Relaxed structures from a DFT study of an Al vacancy near the interface of pseudomorphic Al0.5Ga0.5N on GaN(0001)

They can include metastable forms and reference structures, such as a clean host or a free molecule. Learned potentials proposed many of the starting structures, and made any amorphous part.

A periodic cell (Al39Ga120N160, charge +2, net moment 3 μB), relaxed in r2SCAN:
319
Lattice="12.7344 0 0 0 11.0283 0 0 0 25.6158" pbc="T T T"
N 0.001 1.839 0.726
N 3.176 1.837 0.682
N 6.368 1.837 0.728
N 9.554 1.834 0.682
N 1.589 4.597 0.681
N 4.776 4.583 0.735
N 7.957 4.579 0.689
N 11.145 4.598 0.726
N 3.175 7.359 0.735
N 9.562 7.358 0.732
N 12.733 7.354 0.682
N 1.592 10.11 0.728
N 4.76 10.114 0.689
N 7.971 10.116 0.731
N 11.14 10.107 0.682
N 6.367 7.352 0.97
Ga 4.763 0.929 1.345
Ga 11.142 0.914 1.339
Ga 0.005 3.678 1.348
Ga 3.165 3.666 1.344
Ga 9.56 3.664 1.344
Ga 1.575 6.427 1.344
Ga 8.006 6.399 1.347
Ga 6.361 9.247 1.347
Ga 12.728 9.188 1.341
Ga 1.592 0.921 1.352
Ga 7.97 0.933 1.355
Ga 6.371 3.672 1.366
Ga 4.729 6.407 1.363
Ga 11.159 6.433 1.354
Ga 3.18 9.197 1.367
Ga 9.562 9.196 1.364
N 1.591 0.92 3.306
N 4.77 0.92 3.301
N 7.96 0.922 3.307
N 11.14 0.917 3.299
N 0 3.677 3.304
N 3.178 3.674 3.3
N 6.367 3.675 3.313
N 9.55 3.673 3.3
N 1.586 6.432 3.3
N 4.766 6.429 3.318
N 7.964 6.426 3.308
N 11.144 6.434 3.307
N 3.182 9.192 3.314
N 6.363 9.2 3.308
N 9.552 9.191 3.312
N 12.73 9.189 3.3
Ga 3.178 1.838 3.943
Ga 6.364 1.835 3.942
Ga 9.553 1.837 3.943
Ga 12.731 1.839 3.936
Ga 1.588 4.595 3.942
Ga 4.769 4.586 3.945
Ga 7.96 4.587 3.948
Ga 11.141 4.594 3.938
Ga 3.172 7.354 3.945
Ga 6.366 7.352 3.935
Ga 9.555 7.354 3.944
Ga 12.732 7.354 3.943
Ga 1.584 10.111 3.941
Ga 4.767 10.115 3.948
Ga 7.962 10.113 3.944
Ga 11.144 10.111 3.943
N -0.001 1.838 5.891
N 3.183 1.838 5.896
N 6.367 1.836 5.895
N 9.551 1.837 5.895
N 1.591 4.595 5.895
N 4.775 4.593 5.896
N 7.959 4.593 5.897
N 11.142 4.594 5.892
N 0 7.352 5.895
N 3.182 7.352 5.896
N 6.367 7.352 5.889
N 9.551 7.351 5.895
N 1.59 10.109 5.894
N 4.774 10.11 5.898
N 7.959 10.109 5.895
N 11.143 10.109 5.896
Ga 1.592 0.918 6.534
Ga 4.776 0.92 6.536
Ga 7.96 0.919 6.535
Ga 11.145 0.919 6.534
Ga 0.001 3.675 6.533
Ga 3.184 3.675 6.535
Ga 6.368 3.674 6.536
Ga 9.554 3.675 6.534
Ga 1.592 6.432 6.535
Ga 4.777 6.433 6.533
Ga 7.96 6.433 6.533
Ga 11.145 6.431 6.534
Ga 0.002 9.19 6.535
Ga 3.183 9.19 6.535
Ga 6.369 9.189 6.533
Ga 9.553 9.19 6.535
N 1.589 0.919 8.485
N 4.773 0.919 8.484
N 7.956 0.918 8.486
N 11.14 0.919 8.483
N 3.181 3.676 8.484
N 6.365 3.676 8.486
N 9.549 3.676 8.483
N 12.732 3.676 8.485
N 1.59 6.433 8.484
N 4.773 6.433 8.484
N 7.957 6.433 8.482
N 11.14 6.433 8.486
N 3.181 9.19 8.486
N 6.365 9.19 8.482
N 9.548 9.19 8.486
N 12.732 9.19 8.484
Ga 3.18 1.839 9.125
Ga 6.362 1.837 9.129
Ga 9.548 1.839 9.125
Ga 12.729 1.838 9.127
Ga 1.588 4.596 9.125
Ga 4.77 4.595 9.128
Ga 7.956 4.596 9.125
Ga 11.137 4.594 9.127
Ga 3.179 7.351 9.127
Ga 6.364 7.353 9.125
Ga 9.545 7.351 9.127
Ga 12.731 7.353 9.125
Ga 1.586 10.109 9.128
Ga 4.773 10.11 9.125
Ga 7.953 10.108 9.128
Ga 11.139 10.11 9.125
N 3.184 1.839 11.072
N 6.363 1.837 11.078
N 9.551 1.839 11.072
N 12.73 1.836 11.077
N 1.592 4.596 11.072
N 4.771 4.594 11.078
N 7.959 4.596 11.072
N 11.138 4.593 11.077
N 0 7.353 11.072
N 3.18 7.35 11.078
N 6.368 7.353 11.072
N 9.546 7.35 11.077
N 1.588 10.107 11.078
N 4.776 10.11 11.072
N 7.954 10.107 11.078
N 11.143 10.11 11.072
Ga 1.593 0.919 11.712
Ga 4.773 0.917 11.723
Ga 7.96 0.919 11.712
Ga 11.14 0.917 11.723
Ga 0.001 3.676 11.712
Ga 3.182 3.675 11.723
Ga 6.368 3.677 11.713
Ga 9.549 3.674 11.723
Ga 1.59 6.431 11.723
Ga 4.777 6.434 11.713
Ga 7.957 6.431 11.723
Ga 11.144 6.433 11.712
Ga 3.185 9.19 11.713
Ga 6.365 9.188 11.724
Ga 9.552 9.19 11.713
Ga 12.732 9.188 11.722
N 1.622 0.938 13.658
N 4.743 0.9 13.682
N 7.99 0.937 13.658
N 11.111 0.901 13.681
N 0.03 3.694 13.658
N 3.151 3.658 13.682
N 6.397 3.695 13.659
N 9.518 3.658 13.682
N 1.56 6.415 13.682
N 7.926 6.415 13.683
N 4.806 6.452 13.66
N 11.173 6.451 13.658
N 3.214 9.208 13.659
N 6.335 9.172 13.683
N 9.581 9.208 13.659
N 12.702 9.172 13.681
Ga 0 1.839 14.279
Al 3.182 1.838 14.266
Ga 6.367 1.838 14.277
Al 9.55 1.838 14.266
Al 1.59 4.595 14.266
Ga 4.775 4.596 14.28
Al 7.958 4.595 14.267
Ga 11.143 4.596 14.278
Al -0.001 7.353 14.265
Ga 3.183 7.353 14.28
Al 6.366 7.352 14.268
Ga 9.551 7.353 14.279
Ga 1.591 10.11 14.278
Al 4.774 10.109 14.267
Ga 7.959 10.11 14.279
Al 11.142 10.11 14.265
N 3.149 1.818 16.158
N 9.518 1.819 16.158
N 0.029 1.856 16.234
N 6.396 1.855 16.232
N 1.557 4.575 16.158
N 4.803 4.613 16.236
N 7.926 4.577 16.161
N 11.172 4.612 16.233
N 6.333 7.333 16.163
N 12.7 7.334 16.158
N 3.212 7.369 16.236
N 9.579 7.369 16.235
N 1.619 10.127 16.232
N 4.742 10.09 16.16
N 7.987 10.126 16.236
N 11.11 10.091 16.158
Al 1.594 0.922 16.798
Ga 4.766 0.916 16.8
Al 7.963 0.923 16.796
Ga 11.134 0.914 16.802
Al 0.003 3.678 16.799
Ga 3.172 3.67 16.799
Al 6.371 3.677 16.794
Ga 9.544 3.671 16.801
Ga 1.581 6.427 16.799
Al 4.779 6.436 16.8
Ga 7.951 6.428 16.802
Al 11.147 6.435 16.796
Al 3.185 9.194 16.794
Ga 6.359 9.186 16.802
Al 9.556 9.194 16.794
Ga 12.726 9.186 16.802
N 1.624 0.939 18.692
N 7.994 0.942 18.691
N 0.034 3.697 18.694
N 6.402 3.692 18.688
N 4.811 6.454 18.701
N 11.179 6.452 18.69
N 3.215 9.213 18.687
N 9.589 9.212 18.688
N 4.742 0.903 18.761
N 11.111 0.901 18.762
N 3.147 3.656 18.76
N 9.521 3.657 18.761
N 1.557 6.413 18.759
N 7.926 6.415 18.769
N 6.335 9.172 18.769
N 12.702 9.172 18.762
Ga 0.006 1.843 19.328
Al 3.176 1.835 19.325
Ga 6.374 1.84 19.326
Al 9.548 1.835 19.325
Al 1.585 4.593 19.326
Ga 4.781 4.589 19.313
Al 7.955 4.586 19.319
Ga 11.15 4.599 19.327
Ga 3.181 7.361 19.313
Al 6.364 7.351 19.319
Ga 9.565 7.36 19.317
Al 12.729 7.351 19.325
Ga 1.596 10.116 19.327
Al 4.765 10.11 19.318
Ga 7.973 10.118 19.317
Al 11.14 10.108 19.326
N 3.144 1.817 21.221
N 9.517 1.816 21.221
N 1.556 4.577 21.224
N 7.922 4.565 21.213
N 6.334 7.333 21.245
N 12.699 7.334 21.221
N 4.731 10.091 21.213
N 11.109 10.09 21.223
N 0.03 1.858 21.294
N 6.397 1.852 21.296
N 4.808 4.602 21.278
N 11.172 4.614 21.295
N 3.207 7.377 21.277
N 9.588 7.376 21.281
N 1.621 10.129 21.294
N 7.999 10.129 21.282
Ga 4.761 0.916 21.85
Ga 3.171 3.669 21.85
Al 4.767 6.428 21.795
Ga 7.959 6.425 21.812
Ga 6.36 9.194 21.812
Al 9.559 9.195 21.849
Al 1.592 0.922 21.856
Al 7.966 0.923 21.852
Ga 11.136 0.915 21.854
Al 0.004 3.68 21.858
Al 6.371 3.674 21.852
Ga 9.545 3.667 21.85
Ga 1.58 6.43 21.85
Al 11.149 6.436 21.853
Al 3.183 9.195 21.852
Ga 12.726 9.186 21.853
N 4.553 6.305 23.673
N 8.196 6.256 23.731
N 6.333 9.486 23.731
N 1.621 0.939 23.758
N 4.725 0.922 23.82
N 11.116 0.896 23.821
N 8.006 0.957 23.757
N 3.135 3.647 23.819
N 9.536 3.637 23.819
N 0.037 3.697 23.759
N 6.402 3.688 23.76
N 1.542 6.415 23.819
N 11.196 6.452 23.755
N 3.209 9.215 23.759
N 9.597 9.216 23.757
N 12.7 9.17 23.821
Ga 0.004 1.844 24.385
Al 3.161 1.84 24.397
Ga 6.369 1.827 24.387
Al 9.568 1.829 24.396
Ga 4.778 4.536 24.411
Al 7.967 4.512 24.419
Al 1.584 4.596 24.393
Ga 11.154 4.597 24.384
Ga 3.136 7.386 24.412
Ga 9.611 7.386 24.407
Al 12.733 7.357 24.396
Ga 1.58 10.119 24.388
Ga 8.02 10.143 24.406
Al 11.153 10.114 24.395
Al 4.705 10.154 24.42

A periodic cell (Al39Ga120N160, charge +1), relaxed in r2SCAN:
319
Lattice="12.7344 0 0 0 11.0283 0 0 0 25.6158" pbc="T T T"
N 0.001 1.84 0.725
N 3.176 1.837 0.681
N 6.368 1.837 0.727
N 9.553 1.835 0.681
N 1.589 4.597 0.679
N 4.775 4.584 0.734
N 7.957 4.579 0.689
N 11.144 4.598 0.725
N 3.175 7.36 0.734
N 9.563 7.359 0.731
N 12.733 7.355 0.681
N 1.591 10.111 0.727
N 4.76 10.115 0.689
N 7.971 10.117 0.732
N 11.14 10.107 0.681
N 6.37 7.354 0.954
Ga 11.141 0.914 1.346
Ga 3.164 3.666 1.349
Ga 1.574 6.427 1.349
Ga 12.728 9.189 1.347
Ga 1.591 0.922 1.358
Ga 4.763 0.93 1.351
Ga 7.969 0.934 1.362
Ga 0.005 3.678 1.354
Ga 6.371 3.672 1.371
Ga 9.559 3.664 1.35
Ga 4.731 6.408 1.363
Ga 8.005 6.4 1.351
Ga 11.16 6.433 1.361
Ga 3.179 9.197 1.372
Ga 6.361 9.247 1.352
Ga 9.563 9.197 1.37
N 1.592 0.92 3.307
N 4.771 0.92 3.302
N 7.961 0.922 3.308
N 11.141 0.917 3.3
N 0.001 3.678 3.305
N 3.179 3.675 3.301
N 6.368 3.676 3.314
N 9.55 3.674 3.301
N 1.588 6.432 3.301
N 4.769 6.43 3.314
N 7.965 6.427 3.307
N 11.145 6.434 3.308
N 3.183 9.192 3.314
N 6.364 9.2 3.308
N 9.553 9.192 3.313
N 12.731 9.189 3.3
Ga 3.18 1.839 3.948
Ga 6.366 1.835 3.948
Ga 9.554 1.838 3.948
Ga 12.732 1.839 3.942
Ga 1.589 4.595 3.947
Ga 4.771 4.587 3.949
Ga 11.143 4.594 3.943
Ga 0 7.354 3.948
Ga 3.175 7.354 3.949
Ga 6.368 7.353 3.94
Ga 9.557 7.354 3.949
Ga 1.586 10.111 3.946
Ga 7.964 10.114 3.949
Ga 11.146 10.112 3.949
Ga 7.962 4.588 3.952
Ga 4.769 10.115 3.953
N 3.182 1.838 5.898
N 6.366 1.837 5.897
N 9.55 1.838 5.898
N 12.733 1.838 5.894
N 1.591 4.595 5.897
N 4.774 4.594 5.897
N 7.959 4.594 5.899
N 11.141 4.595 5.895
N -0.001 7.353 5.898
N 3.182 7.352 5.898
N 6.367 7.352 5.891
N 9.55 7.352 5.897
N 1.59 10.109 5.897
N 4.774 10.11 5.9
N 7.958 10.11 5.898
N 11.142 10.11 5.898
Ga 1.589 0.919 6.535
Ga 4.774 0.92 6.537
Ga 7.958 0.92 6.537
Ga 11.143 0.92 6.535
Ga 3.181 3.676 6.536
Ga 6.366 3.675 6.537
Ga 9.552 3.676 6.536
Ga 12.733 3.675 6.535
Ga 1.59 6.433 6.536
Ga 4.774 6.433 6.535
Ga 7.958 6.434 6.535
Ga 11.142 6.432 6.536
Ga -0.001 9.19 6.536
Ga 3.181 9.191 6.537
Ga 6.366 9.19 6.535
Ga 9.55 9.191 6.537
N 1.59 0.919 8.489
N 4.774 0.919 8.488
N 7.957 0.919 8.49
N 11.141 0.919 8.486
N 3.182 3.676 8.487
N 6.365 3.676 8.489
N 9.549 3.676 8.487
N 12.732 3.676 8.488
N 1.59 6.433 8.487
N 4.774 6.433 8.488
N 7.957 6.433 8.486
N 11.141 6.433 8.489
N 3.182 9.19 8.489
N 6.366 9.19 8.486
N 9.549 9.19 8.489
N 12.733 9.19 8.487
Ga 3.183 1.839 9.123
Ga 6.365 1.837 9.126
Ga 9.551 1.838 9.123
Ga 12.732 1.837 9.124
Ga 1.591 4.595 9.123
Ga 4.773 4.595 9.125
Ga 7.959 4.596 9.122
Ga 11.14 4.594 9.125
Ga 0 7.353 9.123
Ga 3.181 7.351 9.125
Ga 6.367 7.353 9.123
Ga 9.548 7.351 9.125
Ga 1.589 10.109 9.125
Ga 4.775 10.109 9.123
Ga 7.956 10.108 9.125
Ga 11.142 10.11 9.123
N 3.184 1.839 11.075
N 6.363 1.837 11.081
N 9.551 1.839 11.075
N 12.73 1.836 11.08
N 1.592 4.596 11.075
N 4.771 4.594 11.081
N 7.959 4.596 11.075
N 11.138 4.593 11.081
N 0 7.353 11.075
N 3.18 7.35 11.081
N 6.368 7.353 11.075
N 9.546 7.35 11.081
N 1.588 10.107 11.081
N 4.776 10.11 11.075
N 7.955 10.107 11.081
N 11.143 10.11 11.075
Ga 1.591 0.92 11.707
Ga 4.771 0.917 11.718
Ga 7.959 0.919 11.707
Ga 11.139 0.918 11.717
Ga -0.001 3.676 11.707
Ga 3.18 3.675 11.718
Ga 6.367 3.677 11.708
Ga 9.547 3.675 11.718
Ga 1.588 6.432 11.718
Ga 4.775 6.434 11.708
Ga 7.955 6.432 11.719
Ga 11.142 6.434 11.707
Ga 3.183 9.191 11.708
Ga 6.364 9.188 11.719
Ga 9.55 9.191 11.707
Ga 12.731 9.189 11.717
N 1.622 0.938 13.659
N 4.742 0.9 13.684
N 7.989 0.937 13.66
N 11.11 0.901 13.683
N 0.03 3.694 13.659
N 3.151 3.658 13.684
N 6.397 3.695 13.661
N 9.518 3.658 13.684
N 1.559 6.415 13.684
N 7.926 6.415 13.685
N 4.806 6.451 13.661
N 11.172 6.451 13.66
N 3.214 9.208 13.661
N 6.335 9.171 13.685
N 9.581 9.208 13.661
N 12.702 9.172 13.683
Ga 0 1.839 14.274
Al 3.182 1.838 14.261
Ga 6.367 1.838 14.272
Al 9.55 1.838 14.262
Al 1.59 4.595 14.261
Ga 4.775 4.596 14.274
Al 7.958 4.595 14.262
Ga 11.143 4.595 14.273
Ga 3.183 7.352 14.274
Al 6.366 7.352 14.264
Ga 9.551 7.353 14.274
Al 12.733 7.353 14.261
Ga 1.591 10.11 14.272
Al 4.774 10.109 14.262
Ga 7.959 10.11 14.274
Al 11.142 10.11 14.261
N 3.149 1.818 16.158
N 9.517 1.819 16.158
N 0.028 1.855 16.234
N 6.396 1.854 16.232
N 1.556 4.575 16.158
N 4.803 4.612 16.236
N 7.926 4.576 16.16
N 11.171 4.612 16.233
N 6.333 7.333 16.163
N 12.7 7.334 16.157
N 3.212 7.369 16.236
N 9.579 7.369 16.235
N 1.619 10.127 16.232
N 4.742 10.09 16.16
N 7.987 10.126 16.236
N 11.109 10.091 16.157
Al 1.593 0.921 16.794
Ga 4.766 0.916 16.796
Al 7.962 0.923 16.792
Ga 11.134 0.914 16.798
Al 0.002 3.678 16.795
Ga 3.172 3.67 16.795
Al 6.37 3.676 16.79
Ga 9.544 3.671 16.797
Ga 1.58 6.427 16.795
Al 4.778 6.435 16.796
Ga 7.951 6.428 16.798
Al 11.147 6.435 16.792
Al 3.185 9.194 16.79
Ga 6.358 9.186 16.798
Al 9.556 9.194 16.791
Ga 12.725 9.186 16.797
N 1.624 0.939 18.691
N 7.993 0.941 18.689
N 0.033 3.696 18.692
N 6.402 3.692 18.686
N 4.81 6.453 18.698
N 11.178 6.452 18.689
N 3.214 9.213 18.686
N 9.588 9.212 18.687
N 4.741 0.902 18.759
N 11.11 0.9 18.761
N 3.147 3.656 18.758
N 9.52 3.656 18.759
N 1.556 6.413 18.758
N 7.926 6.414 18.767
N 6.334 9.171 18.767
N 12.701 9.172 18.76
Ga 0.006 1.843 19.326
Al 3.175 1.835 19.323
Ga 6.373 1.84 19.324
Al 9.548 1.835 19.323
Al 1.585 4.593 19.324
Ga 4.78 4.589 19.31
Al 7.955 4.586 19.316
Ga 11.149 4.599 19.325
Ga 3.18 7.361 19.31
Al 6.364 7.35 19.317
Ga 9.564 7.36 19.315
Al 12.729 7.351 19.323
Ga 1.595 10.115 19.324
Al 4.764 10.11 19.316
Ga 7.972 10.117 19.315
Al 11.14 10.108 19.324
N 3.144 1.817 21.219
N 9.516 1.816 21.219
N 1.556 4.577 21.221
N 7.921 4.566 21.212
N 6.333 7.332 21.241
N 12.698 7.333 21.219
N 4.731 10.09 21.211
N 11.108 10.09 21.221
N 0.03 1.858 21.292
N 6.397 1.851 21.294
N 4.807 4.602 21.276
N 11.172 4.614 21.292
N 3.207 7.377 21.275
N 9.586 7.376 21.28
N 1.621 10.129 21.292
N 7.997 10.129 21.281
Al 4.767 6.429 21.794
Ga 7.956 6.425 21.813
Ga 6.359 9.191 21.813
Al 1.592 0.922 21.857
Ga 4.76 0.916 21.851
Al 7.965 0.922 21.853
Ga 11.136 0.915 21.854
Al 0.003 3.679 21.858
Ga 3.171 3.669 21.851
Al 6.37 3.674 21.853
Ga 9.544 3.667 21.851
Ga 1.579 6.43 21.85
Al 11.148 6.436 21.853
Al 3.182 9.195 21.852
Al 9.559 9.195 21.851
Ga 12.725 9.186 21.854
N 4.558 6.308 23.672
N 8.188 6.26 23.734
N 6.331 9.477 23.734
N 1.621 0.939 23.756
N 4.725 0.92 23.818
N 11.115 0.896 23.819
N 8.004 0.956 23.756
N 3.136 3.647 23.816
N 9.534 3.638 23.817
N 0.036 3.698 23.757
N 6.401 3.688 23.758
N 1.543 6.415 23.816
N 11.195 6.452 23.754
N 3.209 9.215 23.757
N 9.596 9.216 23.755
N 12.699 9.17 23.819
Ga 0.004 1.845 24.389
Al 3.16 1.84 24.4
Ga 6.369 1.827 24.392
Al 9.567 1.829 24.4
Ga 4.779 4.537 24.415
Al 7.965 4.512 24.424
Al 1.584 4.596 24.397
Ga 11.154 4.597 24.389
Ga 3.138 7.388 24.415
Ga 9.609 7.386 24.412
Al 12.732 7.358 24.4
Ga 1.579 10.12 24.392
Ga 8.019 10.141 24.412
Al 11.152 10.114 24.399
Al 4.704 10.152 24.424

A periodic cell (Al39Ga120N160, charge -3), relaxed in r2SCAN:
319
Lattice="12.7344 0 0 0 11.0283 0 0 0 25.6158" pbc="T T T"
N -0.001 1.84 0.74
N 3.168 1.836 0.701
N 6.367 1.834 0.737
N 9.558 1.832 0.702
N 1.585 4.597 0.692
N 4.771 4.58 0.742
N 7.963 4.572 0.694
N 11.145 4.598 0.737
N 3.172 7.357 0.743
N 9.564 7.356 0.738
N 12.731 7.355 0.701
N 1.589 10.109 0.743
N 4.758 10.122 0.695
N 7.97 10.119 0.738
N 11.142 10.106 0.696
N 6.363 7.349 0.984
Ga 1.594 0.918 1.349
Ga 4.768 0.914 1.329
Ga 7.961 0.915 1.34
Ga 11.136 0.91 1.337
Ga 0.003 3.684 1.341
Ga 3.18 3.677 1.329
Ga 6.371 3.683 1.336
Ga 9.543 3.673 1.331
Ga 1.591 6.437 1.33
Ga 4.797 6.443 1.309
Ga 7.932 6.438 1.282
Ga 11.139 6.441 1.343
Ga 3.198 9.187 1.343
Ga 6.36 9.164 1.282
Ga 9.541 9.185 1.34
Ga 12.727 9.186 1.337
N 1.588 0.917 3.317
N 4.766 0.926 3.308
N 7.964 0.927 3.314
N 11.143 0.914 3.31
N 0 3.675 3.312
N 3.171 3.669 3.307
N 6.368 3.675 3.315
N 9.556 3.668 3.308
N 1.581 6.431 3.308
N 4.739 6.412 3.335
N 7.992 6.409 3.323
N 11.15 6.433 3.315
N 3.181 9.192 3.318
N 6.363 9.232 3.323
N 9.553 9.191 3.317
N 12.73 9.189 3.31
Ga 6.368 7.352 3.809
Ga 3.181 1.839 3.927
Ga 6.365 1.839 3.919
Ga 9.551 1.838 3.927
Ga 12.731 1.837 3.925
Ga 1.592 4.597 3.926
Ga 4.769 4.594 3.922
Ga 7.962 4.596 3.925
Ga 11.139 4.596 3.922
Ga 3.181 7.347 3.925
Ga 9.547 7.346 3.923
Ga -0.001 7.35 3.928
Ga 1.592 10.105 3.925
Ga 4.779 10.113 3.927
Ga 7.952 10.111 3.922
Ga 11.138 10.105 3.929
N 3.179 1.837 5.899
N 6.365 1.834 5.895
N 9.552 1.837 5.899
N 12.732 1.838 5.897
N 1.589 4.595 5.898
N 4.772 4.586 5.901
N 7.959 4.586 5.902
N 11.142 4.594 5.896
N 3.175 7.355 5.902
N 6.366 7.351 5.856
N 9.555 7.354 5.901
N 12.733 7.352 5.9
N 1.587 10.11 5.898
N 4.767 10.112 5.903
N 7.964 10.112 5.901
N 11.143 10.11 5.9
Ga 1.589 0.918 6.516
Ga 4.774 0.918 6.515
Ga 7.957 0.917 6.514
Ga 11.141 0.918 6.516
Ga 3.182 3.676 6.516
Ga 6.365 3.672 6.514
Ga 9.549 3.676 6.516
Ga 12.732 3.677 6.516
Ga 1.591 6.433 6.517
Ga 4.784 6.437 6.488
Ga 7.947 6.438 6.488
Ga 11.139 6.433 6.516
Ga 3.181 9.19 6.516
Ga 6.366 9.178 6.488
Ga 9.549 9.189 6.515
Ga 12.733 9.189 6.517
N 1.589 0.918 8.484
N 4.773 0.92 8.482
N 7.957 0.919 8.484
N 11.141 0.918 8.482
N 3.18 3.675 8.482
N 6.365 3.674 8.484
N 9.551 3.675 8.482
N 12.732 3.674 8.484
N 1.588 6.431 8.483
N 4.774 6.433 8.471
N 7.956 6.433 8.468
N 11.141 6.431 8.485
N 3.179 9.19 8.485
N 6.365 9.188 8.468
N 9.55 9.19 8.485
N 12.732 9.189 8.483
Ga 3.183 1.838 9.106
Ga 6.364 1.837 9.108
Ga 9.549 1.838 9.106
Ga 12.731 1.836 9.11
Ga 1.591 4.595 9.107
Ga 4.773 4.597 9.101
Ga 7.958 4.598 9.098
Ga 11.139 4.593 9.109
Ga 3.184 7.349 9.102
Ga 9.544 7.349 9.102
Ga -0.001 7.351 9.107
Ga 6.366 7.352 9.093
Ga 1.589 10.107 9.11
Ga 4.777 10.107 9.098
Ga 7.953 10.106 9.101
Ga 11.141 10.108 9.107
N 3.183 1.838 11.065
N 6.363 1.835 11.07
N 9.552 1.838 11.065
N 12.73 1.836 11.071
N 1.591 4.595 11.066
N 4.77 4.593 11.066
N 7.96 4.596 11.06
N 11.139 4.592 11.071
N 3.179 7.349 11.067
N 9.546 7.349 11.067
N 0 7.353 11.066
N 6.367 7.352 11.057
N 1.587 10.107 11.072
N 4.776 10.109 11.06
N 7.954 10.106 11.066
N 11.143 10.11 11.066
Ga 1.591 0.919 11.698
Ga 4.771 0.916 11.705
Ga 7.958 0.918 11.695
Ga 11.139 0.917 11.709
Ga -0.001 3.676 11.699
Ga 3.18 3.674 11.707
Ga 6.367 3.677 11.693
Ga 9.546 3.674 11.706
Ga 1.589 6.431 11.707
Ga 4.776 6.433 11.692
Ga 7.954 6.431 11.703
Ga 11.141 6.433 11.696
Ga 3.184 9.189 11.694
Ga 6.363 9.187 11.703
Ga 9.549 9.189 11.694
Ga 12.73 9.188 11.708
N 1.621 0.937 13.648
N 7.99 0.936 13.645
N 0.03 3.693 13.649
N 6.397 3.694 13.644
N 4.806 6.451 13.643
N 11.173 6.45 13.646
N 3.213 9.208 13.645
N 9.581 9.208 13.645
N 4.742 0.9 13.669
N 11.11 0.901 13.672
N 3.15 3.657 13.67
N 9.518 3.657 13.67
N 1.559 6.414 13.67
N 7.926 6.414 13.667
N 6.334 9.171 13.666
N 12.701 9.171 13.671
Ga 0 1.839 14.277
Al 3.182 1.837 14.26
Ga 6.367 1.838 14.27
Al 9.549 1.837 14.26
Al 1.59 4.594 14.26
Ga 4.776 4.596 14.271
Al 7.957 4.595 14.257
Ga 11.142 4.595 14.274
Ga 3.184 7.352 14.271
Al 6.366 7.351 14.256
Ga 9.55 7.352 14.272
Al 12.733 7.351 14.26
Ga 1.591 10.11 14.273
Al 4.775 10.108 14.257
Ga 7.958 10.109 14.271
Al 11.141 10.108 14.259
N 3.148 1.818 16.146
N 9.517 1.818 16.146
N 1.556 4.575 16.147
N 7.925 4.575 16.143
N 6.333 7.332 16.14
N 12.699 7.333 16.146
N 4.741 10.09 16.142
N 11.109 10.091 16.146
N 0.028 1.856 16.227
N 6.396 1.853 16.216
N 4.803 4.611 16.219
N 11.172 4.612 16.223
N 3.212 7.368 16.219
N 9.58 7.368 16.219
N 1.619 10.127 16.221
N 7.987 10.126 16.218
Al 1.596 0.922 16.805
Ga 4.766 0.913 16.809
Al 7.962 0.921 16.802
Ga 11.132 0.913 16.812
Al 0.004 3.68 16.808
Ga 3.173 3.67 16.81
Al 6.372 3.676 16.798
Ga 9.54 3.671 16.811
Ga 1.582 6.427 16.809
Al 4.781 6.436 16.802
Ga 7.947 6.428 16.811
Al 11.146 6.436 16.804
Al 3.188 9.194 16.797
Ga 6.357 9.183 16.81
Al 9.554 9.192 16.8
Ga 12.724 9.184 16.811
N 1.625 0.94 18.688
N 7.993 0.941 18.681
N 0.034 3.698 18.691
N 6.403 3.69 18.673
N 7.925 6.413 18.748
N 4.81 6.453 18.678
N 11.178 6.452 18.683
N 3.215 9.214 18.672
N 6.334 9.17 18.748
N 9.588 9.212 18.674
N 4.741 0.902 18.751
N 11.11 0.9 18.758
N 3.147 3.656 18.752
N 9.52 3.656 18.753
N 1.556 6.412 18.751
N 12.701 9.171 18.756
Al 3.179 1.836 19.349
Al 9.54 1.835 19.347
Ga 4.787 4.597 19.345
Al 7.949 4.591 19.345
Al 12.728 7.346 19.347
Ga 3.193 7.36 19.344
Ga 1.603 10.112 19.349
Al 4.769 10.104 19.344
Al 11.133 10.103 19.344
Ga 0.007 1.844 19.351
Ga 6.375 1.841 19.354
Al 1.589 4.594 19.35
Ga 11.146 4.603 19.355
Al 6.362 7.349 19.36
Ga 9.555 7.358 19.352
Ga 7.966 10.111 19.352
N 3.143 1.818 21.225
N 9.516 1.816 21.224
N 1.557 4.579 21.229
N 7.916 4.555 21.206
N 6.329 7.328 21.223
N 12.699 7.332 21.223
N 4.721 10.089 21.205
N 11.112 10.092 21.224
N 6.396 1.842 21.297
N 0.029 1.861 21.299
N 4.812 4.594 21.27
N 11.17 4.616 21.3
N 3.204 7.384 21.269
N 9.59 7.382 21.276
N 1.616 10.131 21.295
N 8.006 10.127 21.276
Al 1.598 0.924 21.881
Ga 4.763 0.894 21.894
Al 7.963 0.906 21.892
Ga 11.127 0.914 21.88
Al 0.004 3.689 21.884
Ga 3.187 3.679 21.898
Al 6.373 3.675 21.881
Ga 9.523 3.677 21.895
Ga 1.597 6.438 21.899
Al 4.781 6.433 21.915
Ga 7.93 6.43 21.946
Al 11.136 6.446 21.891
Al 3.195 9.191 21.878
Ga 6.354 9.166 21.945
Al 9.549 9.189 21.877
Ga 12.723 9.181 21.88
N 4.591 6.322 23.689
N 1.612 0.931 23.771
N 4.701 0.938 23.839
N 11.12 0.887 23.834
N 8.024 0.97 23.772
N 3.114 3.626 23.839
N 9.55 3.612 23.839
N 0.032 3.697 23.772
N 6.404 3.681 23.766
N 8.145 6.273 23.77
N 1.522 6.423 23.84
N 11.214 6.464 23.771
N 3.208 9.219 23.765
N 9.597 9.216 23.764
N 12.699 9.173 23.834
N 6.325 9.432 23.77
Ga 0.002 1.844 24.394
Al 3.16 1.843 24.41
Ga 6.37 1.83 24.383
Al 9.559 1.826 24.411
Al 1.593 4.608 24.396
Ga 4.785 4.629 24.387
Al 7.968 4.597 24.394
Ga 11.134 4.616 24.384
Ga 3.228 7.34 24.389
Ga 9.522 7.34 24.382
Al 12.731 7.351 24.409
Ga 1.601 10.102 24.396
Al 4.786 10.115 24.395
Ga 7.936 10.096 24.382
Al 11.133 10.096 24.405
